Calculated properties

compound & case & theory & remark & result \\
\hline
α-cristobalite SiO₂(101) with a single-silanol density of 4.9 nm⁻² & band of the Si-O stretch of O bonded to Mo and Si (mixed with the Mo-O stretch of O bonded to Mo and Si; one mode per cell) at the reacting site after the step O-MoCl4* + BEt3 → O-MoEtCl3* + BEt2Cl (earlier: MoCl5 binds at O-H and loses Cl as HCl), computational cell 1.6 nm² in area & r2SCAN+rVV10 & such values missed their lab check in r2SCAN+rVV10; the product may have lower forms & ω_harm 1002 cm⁻¹; harmonic freq. (deuterated, H → D) 1006 cm⁻¹ \\
β-Si₃N₄(101̄0) surface terminated with 4.5 NH₂ and 4.5 NH per nm² & band of the Si-N stretch of NH2 bonded to Hf and Si (mixed with the wag of NH2 bonded to Si; 2 modes per cell) at the reacting site after the step N-H* + Hf(NMe2)4 → N-Hf(NMe2)3* + HNMe2, computational cell 1.3 nm² in area & rev-vdW-DF2 & such values missed their lab check in r2SCAN+rVV10; the product may have lower forms & intensity-weighted band center in the harmonic approximation 738 cm⁻¹ \\
silicon (001) (clean, 2x1 reconstruction) & band of the symmetric stretch of H bonded to Ge and Si (one mode per cell) at the reacting site after the step Ge2H6(g) → Ge2H5* + H* (at the two atoms of one dimer (bare Ge and bare Ge)), computational cell 2.4 nm² in area & PBEsol & the product may have lower forms & ω_harm 891 cm⁻¹ \\
zircon (ZrSiO₄) & hydrogen–vacancy defect pair (Hᵢ–V_Zr), charge -1, C1 symmetry, local vibrational mode: the highest of 3, mainly a stretch of O-H & PBEsol at r2SCAN's lattice & - & harmonic vibrational wavenumber 3313 cm⁻¹ \\
hydroxylated m-HfO₂(1̄11) with 2.3 terminal and 2.3 bridging OH groups per nm² & band of the bend of OH bonded to two Hf (the higher in wavenumber of 2 such; 2 modes per cell) at the reacting site before the step O-H* + MoF6 → O-MoF5* + HF, computational cell 1.3 nm² in area & rev-vdW-DF2 & such values missed their lab check in r2SCAN+rVV10; other bonds also changed, which the equation doesn't show & intensity-weighted band center in the harmonic approximation 1074 cm⁻¹ \\
adsorbate-free Ru(0001) & band of the antisymmetric C-H stretch of CH3 bonded to C (4 modes per cell) at the reacting site after the step ZnEt2 → ZnEt* + Et*, computational cell 1.0 nm² in area & r2SCAN+rVV10 & such values missed their lab check in r2SCAN+rVV10; the product may have lower forms & intensity-weighted band center in the harmonic approximation 3045 cm⁻¹; band position with Morse anharmonic correction 2912 cm⁻¹; harmonic freq. (deuterated, H → D) 2253 cm⁻¹ \\
α-Al₂O₃(0001) (hydroxylated, bridging OH: 15.3 nm⁻²) & band of the O-H stretch of OH bonded to Hf (3 modes per cell) at the reacting site before the step O-H* + O-Hf(OH)3* → (O)2Hf(OH)2* + H2O (earlier: HfCl4 binds at O-H and loses Cl as HCl, then H2O replaces the grafted group's Cl with OH, releasing HCl (three times)), computational cell 1.4 nm² in area & r2SCAN+rVV10 & such values missed their lab check in r2SCAN+rVV10 & intensity-weighted band center in the harmonic approximation 3852 cm⁻¹; band position with Morse anharmonic correction 3666 cm⁻¹; harmonic freq. (deuterated, H → D) 2805 cm⁻¹ \\